Al5NiRu5Nb (I-4m2) by HSE → lowest optical phonon at the zone centre (negative if imaginary) 125.8 cm⁻¹
Pd2Co3 (P4/mmm) by MACE-MPA-0 (machine-learned potential) → lowest optical phonon at the zone centre (negative if imaginary) 58.68 cm⁻¹